Calculated properties

Formula	Symmetry	Functional	H s partial density of states at the Fermi level [per eV per atom of any kind]
NaMgPtH6	#216	r²SCAN	0.101